First-principles data

Formula	Space group	Case	Theory	Lowest optical-branch frequency at the BZ center (negative for an imaginary mode) [cm-1]
MoPd4	#87	+2% (001) biaxial strain	SevenNet-l3i5 (machine-learned potential)	106.2
Zr6GaSi	#187	-	PET-OMat-S (machine-learned potential)	65.72